First-principles data

When Sb_Nb in a-Ni60Nb40 (mean over sites) is calculated with PBEsol on r²SCAN geometries (remark: the same calculation in r2SCAN missed its lab check; a learned potential made the glass; only 1 site gave a value; sites were chosen for an easy hop of the host's atom), the activation energy of the vacancy hop relative to Nb's own (barrier difference less binding) is -0.40 eV.